Computed values

Compound, Case, Functional, Remark, Result
m-hafnium dioxide, "S-Ti pair (S_O–Ti_Hf), charge +1, spin 1/2, on the O site with 3 Hf at a mean 2.08 Å, about C1 symmetry, nucleus: O with 3 Hf at 2.12 to 2.24 Å and 1 Ti at 2.45 Å, 2.72 Å from the atom with the most spin", HSE06 hybrid DFT, this charge is never the stable one, isotropic hyperfine parameter a for ¹⁷O -6.60 MHz; ¹⁷O anisotropic HFCC A_aniso (A∥ = A_iso + 2A_aniso) -4.30 MHz; nuclear quadrupole coupling constant of ¹⁷O 0.46 MHz; asymmetry of the EFG tensor 0.84; N↑ − N↓ in the atom's Voronoi cell 0.026 electrons; s-orbital spin population in the atom's PAW sphere 0.001 electrons
monoclinic zirconium oxide, "Ir incorporated on the Zr sublattice (Ir_Zr), charge +2, spin 3/2, about C1 symmetry, nucleus: O with 1 Ir at 1.87 Å and 2 Zr at 2.34 to 2.40 Å, 1.87 Å from the atom with the most spin", PBEsol on HSE06 geometries, -, isotropic hyperfine parameter a for ¹⁷O -4.68 MHz; ¹⁷O anisotropic HFCC A_aniso (A∥ = A_iso + 2A_aniso) 9.87 MHz; nuclear quadrupole coupling constant of ¹⁷O -4.55 MHz; N↑ − N↓ in the atom's Voronoi cell 0.389 electrons